We ran HISS on Sc2HfIn3 (P4/mmm, #123) and found that its cell volume per atom is 21.8 A^3/atom. We ran MACE-MPA-0 (machine-learned potential) on Ca2RuZnO6 (I4/m, #87) and found that its cell volume per atom is 12.0 A^3/atom.